First-principles data

We ran r²SCAN ΔSCF on r²SCAN+rVV10 geometries on a surface Si atom (bonded to 3 Si, and to Se of the adsorbate; 0.3 Å below the adsorbate-free surface's top heavy atom) beside reacted H2Se (split into HSe (on Si) and H (on Si)) on bare (100)-oriented silicon surface with asymmetric dimers in a primitive (2×2) pattern (surface coverage 0.85 nm⁻²) (remark: its lab check passed, but had no case like this; other products may be lower) and found that its core-level Si 2p3/2 binding energy (from the vacuum level of the adsorbate-free surface, calibrated to one measured line) is 104.51 eV, its core-level Si 2p3/2 binding-energy shift (relative to the substrate's own line) is 0.26 eV, its initial-state part of the Si 2p3/2 shift (relative to the substrate's own line) is 0.20 eV and its final-state (screening) part of the Si 2p3/2 shift (relative to the substrate's own line) is 0.06 eV.
When a surface Si atom (bonded to 4 O, and to O of the adsorbate; 1.5 Å below the adsorbate-free surface's top heavy atom) beside intact adsorbed AlMe2(OiPr) on a-SiO₂ with OH coverage of 4.1 nm⁻² (surface coverage 0.69 nm⁻²) is calculated with r²SCAN ΔSCF on r²SCAN+rVV10 geometries (remark: its lab check passed, but had no case like this; one small patch, and a learned potential made the glass; the surface is metastable, as it has a lower form; at best metastable, as a reacted form is lower), the core-level Si 2p3/2 binding energy (from the vacuum level of the adsorbate-free surface, calibrated to one measured line) is 109.30 eV, the core-level Si 2p3/2 binding-energy shift (relative to the substrate's own line) is 0.44 eV, the initial-state part of the Si 2p3/2 shift (relative to the substrate's own line) is 0.59 eV and the final-state (screening) part of the Si 2p3/2 shift (relative to the substrate's own line) is -0.15 eV.